DFT results

Calculations on an atomically thin sheet of CaBi2S4 with r²SCAN yield an ionisation energy of 6.76 eV.